DFT results

1. Al5C3N (space group P63/mmc), Al vacancy, site 4f at 1/3 2/3 0.05, in the growth that favours it most: r²SCAN with HSE06 band edges formation energy with Fermi level at valence band top (charge -2) 5.62 eV, formation energy with Fermi level at valence band top (charge -3) 6.99 eV
2. Na3As-type Li3P, N_{P} defect, in the growth limit that most favours this defect: r²SCAN with HSE06 band edges formation energy with Fermi level at valence band top (charge 0) 0.66 eV